With optB88-vdW//rev-vdW-DF2, we obtain for CH3CCHCCH3(ads) → CH3CCHCCH2(ads) + H(ads) on Al/Cu-terminated θ-CuAl2(101) (remark: not checked against measurements; the surface itself rearranges) an energy of reaction with all species adsorbed separately of 0.13 eV.